DFT results

Compound & Space group & System & Functional & Remark & Result \\
\hline
GeO2 with an amorphous structure & - & reaction Ge-O + CH3OH → Ge-OCH3 + H-O of one molecule with one Ge-O bond, scission of a representative 1.76 Å bond, with 4 O around the attacked germanium and 2 Ge subtending 126° at the leaving oxygen & PBE0-D3(BJ) on r2SCAN+rVV10 geometries & a learned potential made the glass & calculated band gap Eg at Γ of the pristine host (no molecule present) 5.71 eV; calculated HOMO–LUMO gap of the reactant-complex cell at Γ 5.34 eV \\
CuAl & C2/m & Cl at a vacancy of Al near Al on Cu's site, replacing one 2a Cu atom, cell with β = 125° & r²SCAN & - & displacement of the Cl atom from the nearest ideal Al lattice site 0.96 angstrom \\
Sn_Ru at the Σ5 (310)[001] STGB of CsCl-type RuAl & - & Γ = 1/0.84 atoms/nm² & RPBE & not checked against measurements & E_seg,min (from a substitutional site in bulk RuAl, negative if bound) -0.94 eV \\
mono-I-terminated Ge(100)-(2×1) (one I bonded to each dimer atom) & - & etch step (*Ge)2(*GeI)GeI + H2O(g) + H2O(g) → (*Ge)2(*GeI)Ge(OH) + HI(g) + H2O(g) (H2O replacing I, with a second H2O as the proton's relay), lateral cell area of 1.28 nm² & r2SCAN+rVV10 & not checked against measurements & co-adsorption energy of both molecules before reaction (negative if bound) -0.62 eV; net reaction energy including product desorption, relative to the separated reactants 0.68 eV; energy change from the separated reactants to the products as adsorbed, desorption not included 0.07 eV; E_des of both gaseous products 0.61 eV \\
bare Ru(0001) & - & band of the in-plane vibration of H bonded to three Ru (the lower in wavenumber of 2 such; one mode per cell) at the reacting site after the step C5H5* → C5H4* + H* (earlier: Cp is adsorbed alone), 1.0 nm² cell & PBEsol & not checked against measurements; the product may have lower forms & infrared band strength per cell for out-of-plane polarisation 0.1 km/mol \\
ligand-exchange reaction [Cu(H2O)4]⁺ + C6H18N4 → [Cu(C6H18N4)]⁺ + 4 H2O in aqueous solution & - & ligand, in any protonation state: triethylenetetramine & r2SCAN-D4/SMD//B3LYP-D4 with 12 explicit outer waters & the same calculation in ωB97M-V/SMD missed its lab check; the method's mean absolute error on like measurements is 2.9 log units & log K for binding at 25 °C 16.4 \\
RhAl & Pm-3m, cubic & under (110)[001] shear, all other stress components relaxed & RPBE & - & true shear stress at a shear strain of 1.4% 1.46 GPa; true shear stress at a shear strain of 3.5% 3.60 GPa; true shear stress at a shear strain of 7% 6.86 GPa; true shear stress at a shear strain of 10.5% 9.63 GPa; true shear stress at a shear strain of 14% 11.8 GPa; true shear stress at a shear strain of 17.5% 13.2 GPa \\
amorphous SiO2 with 4.1 F atoms/nm² & - & Hf atom (bonded to 3 N and 5 C, and to O of the surface) of intact adsorbed HfCp(NMe2)3, surface coverage 0.69 nm⁻² & PBEsol ΔSCF on r2SCAN+rVV10 geometries & not checked against measurements; one small patch, and a learned potential made the glass; the surface is metastable, as it has a lower form; less sure for a transition metal in a compound & ΔEB(Hf 4f7/2) vs. gas-phase CpHf[N(CH3)2]3 (Hf bonded to 3 N and 5 C) 1.15 eV \\
β-ZrF4(100) + 1 ZrF4 unit & - & ligand transfer F* + AlCl3 → Cl* + AlFCl2, which hands Cl to the added Zr atom (originally bonded to 6 F), lateral cell area of 1.54 nm² & HSE06-D3(BJ)//r2SCAN+rVV10 & r2SCAN+rVV10 missed its lab check on barriers; a lower path may exist & activation energy Ea, referenced to the adsorbed state 0.80 eV; transition-state energy vs. reactants at infinite separation -1.05 eV; reverse activation barrier relative to the adsorbed products 0.13 eV; max_(i<j) (Ej − Ei) along the reaction path, including desorption 1.87 eV \\
an O vacancy near the interface of Al2O3 on Al0.25Ga0.75N(0001) & - & 1.1 Å into the amorphous Al2O3 from interface 1, the Ga face, (0001), of Al0.25Ga0.75N against Al2O3, total charge +2, reaction: H in the O vacancy + H on a nearby anion → the vacancy + H2 & HISS & one path at one site in one model; the reactants have a lower arrangement; not checked against measurements & energy barrier from the initial state to the transition state 0.59 eV; reaction energy, ΔE 0.37 eV \\
amorphous In-Ga-Zn oxide (In:Ga:Zn = 2:3:1) & - & O atom (bonded to 1 In and 2 Ga; 3.77 Å from the defect) at interstitial H (charge +1; as a hydroxyl; nearest metals Ga at 2.4 Å, Ga at 2.5 Å, Ga at 2.9 Å, Ga at 2.9 Å and In at 3.4 Å) & r²SCAN & not checked against measurements; a learned potential made the glass; without the cell's charged background, about 0.2 eV higher per unit of positive charge; with the core hole its sign may differ & O 1s BE shift (initial state only) vs. mean O BE of the defect-free film 0.34 eV; O 1s binding energy shift without final-state effects, relative to the same atom in the absence of the defect -0.06 eV \\
(2×1) reconstruction of clean Si(001) & - & band of the Si-H stretch of SiH bonded to three Si (one mode per cell) at the reacting site after the step H2O(g) → OH* + H* (at the two atoms of one dimer (bare Si and bare Si)), lateral cell size 2.4 nm² & r2SCAN+rVV10 & not checked against measurements; the product may have lower forms & infrared band strength per cell for out-of-plane polarisation 16 km/mol \\
crystalline SrF2 & Fm-3m & etch reaction SrF2(s) + 2 Hacnac(g) → Sr(acnac)2(g) + 2 HF(g) (acnac = 4-iminopent-2-en-2-olate) & rev-vdW-DF2//r2SCAN+rVV10 & only r2SCAN+rVV10 has a lab check's verdict & total reaction energy per atom removed 4.27 eV \\
reaction in which HF cleaves the Ge–N bond of GeF3-NHGe(OH)3, a model fragment of an oxidised germanium nitride surface, in an aqueous medium & - & 3 additional explicit water molecules, 1 M etchant, associative mechanism & r2SCAN-D4/SMD//B3LYP-D4 & this method missed its lab check & ΔG‡(25 °C, largest rise from reactants or any earlier minimum, incl. off-path) 54.5 kJ mol⁻¹; decadic logarithm of the Eyring–Polanyi rate per bond in s⁻¹ at 25 °C with etchant at 1 mol dm⁻³ 3.2 \\
Si2H6 adsorbed on the Mo(110) surface with 2.3 preadsorbed Cp ligands per nm² & - & simulation cell of 1.75 nm² in the surface plane & rev-vdW-DF2 & this method missed its lab check on clean surfaces; an adsorbed state may be short-lived; it may split as it lands & surface binding energy of the adsorbate, Eb (negative if bound) -0.40 eV \\
uncoated MgO(100) substrate & - & ordered monolayer of C6H6O (R-OH → RO* + H*, R = phenyl, H* on a surface anion) & r2SCAN+rVV10 on rev-vdW-DF2 geometries & this kind of calculation missed its lab check; at one density or more, protons moved, so the layer isn't quite the equation's product & surface coverage that minimizes the energy per molecule (out of 3.25, 3.79 and 4.55) 3.25 molecules/nm² \\
wet-etch step in which aqueous OH⁻ cleaves the SiC or SiCO model cluster SiF3-CH2Si(OH)3 at the Si-C bond & - & 3 additional explicit water molecules, 1 M etchant, associative mechanism & ωB97M-V/SMD//B3LYP-D4 & this method missed its lab check & ΔE‡_elec(gas) contribution to ΔG‡ (25 °C) 168.3 kJ mol⁻¹; continuum solvation contribution to the Gibbs energy of activation at 25 °C -16.8 kJ mol⁻¹; ZPE part of the Gibbs barrier (25 °C) -13.1 kJ mol⁻¹; thermal correction to ΔH‡ at 25 °C (ZPE not included) -2.0 kJ mol⁻¹; -TΔS term in the Gibbs free energy barrier at 25 °C 4.5 kJ mol⁻¹ \\
amorphous InGaO_x (In/Ga = 2/1) & - & O atom (neighbours Ga at 1.84 Å (which has 4 O), Ga at 2.05 Å (5 O), In at 2.21 Å (6 O), In at 2.43 Å (6 O); 2.68 Å from the defect) at an O vacancy (charge 0; the missing O was bonded to 1 In and 2 Ga; nearest metals Ga at 1.5 Å, In at 2.1 Å, Ga at 2.1 Å, In at 3.0 Å and In at 3.5 Å), spectral broadening 1 eV, measured ZnO peak used as the energy calibration standard & LAK with a full core hole on r2SCAN geometries & such values missed their lab check; a learned potential made the glass & O K-edge onset energy (σ = 0.25 Mb) 532.20 eV; spectral centroid Ec of the oxygen K-edge absorption in the range 528 to 548 eV 538.28 eV; 1st peak energy in O K-XANES (of 2 peaks) 534.2 eV; O K-edge NEXAFS peak energy (2nd peak out of 2) 540.7 eV \\
decomposition of adsorbed MoOCl4 to adsorbed MoCl4 and adsorbed O on silicon-terminated tetragonal MoSi2(112) with 16.9 extra silicon atoms preadsorbed per square nanometer & - & simulation cell of 1.24 nm² in the surface plane & RPBE//rev-vdW-DF2 & the surface itself rearranges; the layer rearranges into a lower form than its reference; the layer has a lower arrangement that the search missed; counts from the reactant's rearranged layer; only an estimate, as no saddle converged & forward barrier Ea,fwd, referenced to the adsorbed reactant 0.06 eV; reverse barrier height, Eb,rev, from products at infinite separation on the surface 1.41 eV \\
rhombohedral perovskite LaAlO3 & - & fluorine–vacancy pair moving on the oxygen sublattice, path: the lowest for long-range travel, charge +3 & HSE06 & rough, as the host's stress is far from linear; the pair may not be bound; a rival form or path lies close; an unconfirmed saddle; not checked against measurements & lowest eigenvalue of the saddle-point elastic dipole tensor relative to the orientation-averaged ground state (positive for lattice expansion) 3.7 eV; second-largest eigenvalue of the migration dipole tensor P_sad − ⟨Pgs⟩, ground state averaged over its orientations, positive sign for dilation 6.2 eV; maximum eigenvalue of the elastic dipole difference P_saddle − ⟨Pgs⟩, with ⟨ ⟩ the average over orientations (positive = expansive) 8.4 eV \\
regular Ga–O bond near the Al2O3/GaN(0001) interface & - & 0.1 Å into the amorphous Al2O3 from interface 1, the Ga face, (0001), of GaN against Al2O3, total charge 0, reaction: among the atoms of Ga-O + HF, a step that breaks Ga-O, Al-F, O-H and Al-F and forms Ga-F, O-H, O-Al and O-Al & HISS & one path at one site in one model; not checked against measurements & reaction energy, ΔE 1.28 eV \\
amorphous In-Zn oxide (In:Zn = 2:1) & - & O atom (bonded to 3 In and 1 Zn at 2.07 to 2.25 Å), defect-free, quenched sample 3 & LAK on r2SCAN geometries & such values missed their lab check; a learned potential made the glass & NQCC C_Q for ¹⁷O -2.21 MHz \\
hexagonal La2O3 & P-3m1 & Fe on La's site, net spin 6 μB at charge +1 and 5 μB at charge 0 & HISS & such values missed their lab check & Eem for electron capture at q = +1 (vertical, if radiative) 3.41 eV; vertical optical ionization energy, electron to the conduction band, initial charge state 0 5.78 eV \\
HfZrO4 & Pc, monoclinic & tungsten substituting for hafnium neighboring a zirconium vacancy, polar orthorhombic phase, Hf and Zr in alternate (001) planes, charge -3, spin 1/2, about C1 symmetry, nucleus: Zr with 7 O at 2.04 to 2.25 Å, 3.47 Å from the atom with the most spin & r2SCAN on HSE06 geometries & - & atomic spin population (Voronoi partitioning) 0.005 electrons \\
corundum (Al2O3) & - & zinc substituting for aluminum neighboring zinc substituting for aluminum, defect charge -1, electron spin 1/2, point symmetry ~C1 & PBEsol on HSE06 geometries & HSE06, which gave the structure, may spread the hole too far & total spin population on the Al atoms 0.00 electrons; total spin population on the O atoms 0.84 electrons; total spin population on the Zn atoms 0.16 electrons \\
an O vacancy with added H near the interface of SiO2 on the polar faces of 4H-SiC & - & 2.6 Å into the amorphous SiO2 from interface 1, the Si face, (0001), of 4H-SiC against SiO2 & HSE06 & one site in one model; the passivant doesn't stay bonded at the defect & net magnetic moment (spin only) in charge state -1 0.00 μ_B; nearest-neighbour distance of the H atom (H–Si), q = -1 1.476 angstrom; partial charge of the hydrogen atom from intrinsic atomic orbitals, charge state -1 -0.13 e \\
a single Si adatom on Ir(110) & - & - & r2SCAN+rVV10 & not checked against measurements; the program warned about an electronic state; the slab's magnetism may be an artefact & adatom adsorption energy E_ads (gas-phase atom as zero, negative if bound) -6.963 eV \\
InGaZnO4 & - & recoil event initiated on the oxygen sublattice, layered Ga/Zn-ordered phase, axes b < a < c, first shell 2 Ga and 2 Zn, N = 182, 0 K, initial velocity along [0.73 1 0.09], 38° from the nearest neighbour bond, O atom 3.2 Å along the track at 0.5 Å impact parameter, one trajectory, recoil energy 15.7 eV & HSE06 on r2SCAN geometries & not checked against measurements; may be off, as a trajectory didn't conserve energy well; may depend on the k-points and the cell's size & trajectory's peak potential energy above that of the defect-free crystal 12.56 eV \\
glassy Ga2O3 & - & O atom (bonded to 3 Ga; 3.29 Å from the defect) at interstitial H (charge -1; as H on metal; nearest metals Ga at 1.6 Å, Ga at 1.9 Å, Ga at 2.9 Å, Ga at 3.0 Å and Ga at 3.4 Å) & r²SCAN & such values missed their lab check; a learned potential made the glass; usually not the lowest form at this charge; includes a lasting rearrangement of the glass & NQCC C_Q for ¹⁷O 5.57 MHz; EFG tensor asymmetry 0.81 \\
InAl3As4 & P-43m & interstitial Mg, an ordered alloy & HSE06 & a further charge may be stable; a lower state may be missing; this method missed its lab check & max. stable charge state q 2 e \\
Mg diffusion along the Σ5 (001) twist GB in fcc Cu & - & - & RPBE & the same calculation in r2SCAN missed its lab check; may depend on the cell's width & Em of the Mg–vacancy complex on Cu sites, ∥ [310] 0.52 eV; Em of the Mg–vacancy complex on Cu sites, ∥ [-130] 0.71 eV \\
amorphous InGaO_x (In/Ga = 1/1) & - & In atom (bonded to 5 O; 2.91 Å from the defect) at an O vacancy holding one H (charge +1; as H on metal; the missing O was bonded to 2 In and 2 Ga; nearest metals Ga at 2.1 Å, In at 2.2 Å, Ga at 2.4 Å, In at 2.9 Å and In at 3.4 Å) & r²SCAN & such values missed their lab check, which had only other elements; a learned potential made the glass; the structure isn't a minimum in HSE06; the sign means little, as η is near 1 & ¹¹⁵In NMR quadrupolar coupling parameter C_Q -214 MHz; EFG tensor asymmetry 0.99 \\